formula	symmetry	case	functional	V/N [Å³/atom]
Fe-Co-Ni compound Fe6Co5Ni	Cmmm	-	PET-OMat-S (machine-learned potential)	11.5
zirconium niobium nitride (ZrNb7N8)	P2/m	-	WC	10.8
lithium barium nitride (Li4BaN2)	I41/amd	-	PBEsol	14.7
niobium monophosphide	I41md	+1.5% uniaxial strain along [001]	optB88-vdW	16.4